First-principles data

tetragonal scheelite BVO in I4_1/a, interstitial vanadium, in the growth that favours it most | r²SCAN with HSE06 band edges (remark: further charges may be stable) | formation energy with Fermi level at valence band top (charge -1): 5.06 eV
2H-copper indium oxide, In on the Cu site (InCu), in the growth that favours it most | r²SCAN with HSE06 band edges (remark: further charges may be stable) | formation energy with Fermi level at valence band top (charge +2): 0.71 eV | formation energy with Fermi level at valence band top (charge +1): 1.27 eV | formation energy with Fermi level at valence band top (charge 0): 2.46 eV